Calculated properties

## Ag6AsNa3P5Sc3 (space group P3, trigonal)
PBE results
ΔH_mix relative to NaScAg2As2 (P-62m) and NaScAg2P2 (P-62m): 3.007 meV atom⁻¹